Calculated properties

r2SCAN meta-GGA gives Ag-site Nb at the energy barrier top for 1/6[11-2] shear on (111) in Ag (Fm-3m) a μ(Nb) at the nearest site to the fault plane of 1.60 Bohr magnetons and a local magnetic moment on Nb in the bulk-like region away from the fault of 1.45 Bohr magnetons.